Computed values

Compound; Symmetry; Case; Functional; Remark; Result
aqueous conversion of [Ce(P2O7)(H2O)6]⁻ (square antiprismatic, doublet, ligand bound by 2 phosphoryl O) to [Ce(P2O7)(H2O)5]⁻ (dodecahedral, doublet, ligand bound by 3 phosphoryl O); -; "balanced by liquid water; ligand, in any protonation state: pyrophosphate"; ωB97M-V/SMD//B3LYP-D4 with no outer waters; not checked against measurements; standard ΔG at 25 °C 10.9 kJ/mol
near-interface Ga dangling bond with three N back-bonds at SiO₂ on both polar faces of GaN; -; 0.7 Å into the GaN from interface 1, the Ga face, (0001), of GaN against SiO2, total charge 0, reaction: among the atoms of Ga-H + HF, a step that breaks Ga-O and F-H and forms Ga-F and H-H; r²SCAN; "one path at one site in one model; the H2 is bound to the site; an end point may not be fully relaxed; the path dips below its end; not checked against measurements"; E_FS − E_IS -0.66 eV
polar Pca2₁ ZrO₂ with cation-site fractions of 6.25% Ca and 12.5% Ta; -; stress-free, one quasi-random Zr26Ta4Ca2O64 cell, single domain, axis 1 the long one and 3 along the polarization as counted from fluorite; HSE06; not checked against measurements; "d33 -1.2 pm/V; d31 -6.5 pm/V; d32 -2.3 pm/V; d15 -3.8 pm/V; d24 10.3 pm/V; effective thin-film piezoelectric constant d33,f, clamped in plane, along c -3.46 pm/V"
reaction SiH4* + F* → SiH3* + HF* on Si-terminated IrSi(011) (axes b < a < c) precovered with 5.1 F per nm²; -; 1.57 nm² cell; r²SCAN+rVV10//rev-vdW-DF2; "the same calculation in rev-vdW-DF2 missed its lab check on clean surfaces' barriers; an adsorbed state may be short-lived; it may split as it lands; the surface itself rearranges; the layer rearranges into a higher form than its reference, and a lower one may exist; the barrier may be too high, as the path starts above the reactants' lowest state; DFT didn't follow the whole path"; activation energy relative to the separately adsorbed reactants 0.77 eV
α-Al2O3; R-3c; As on Al's site, net spin 0 μB at charge -2 and 1 μB at charge -3; HISS; "one charge is never the lowest (negative U); this method missed its lab check"; "(3−/2−) thermodynamic transition level above the valence band edge 8.34 eV; (3−/2−) thermodynamic transition level below the conduction band edge 1.11 eV"
vanadium nitride; P6̄m2, #187; manganese diffusion via vacancies, on V's site, paired with a vacancy of V; r²SCAN; -; "QTAIM (Bader) net atomic charge of Mn at the saddle point 1.21 e; magnetic moment of Mn at the transition state 2.59 μ_B; transition-state relaxation volume 1.2 Å3; minimum Mn-N distance at the transition state 2.03 Å; minimum Mn-V distance at the transition state 2.63 Å"
Ir(cyclo[CCHCHCHCH])(cod)* dissociation on Ir(100) (yielding Ir(cod)* + cyclo[CCHCHCHCH]*); -; cod: 1,5-cyclooctadiene; harmonic transition-state theory on optB88-vdW//rev-vdW-DF2; "the same calculation in rev-vdW-DF2 missed its lab check on barriers; only an estimate, as no saddle converged"; common logarithm of the rate constant of the back reaction in s⁻¹ per site, at 300 °C and unit coverages 11.6
tetragonal SrTiO3; I4/mcm; Mo on Ti's site, net spin 1 μB at charge +1 and 2 μB at charge 0; HSE06; "depends on the cell's size; may include a distortion of the host itself"; "mass-weighted displacement ΔQ between charge states +1 and 0 1.64 amu^½ Å; largest atom displacement on changing charge state, +1/0 0.11 Å"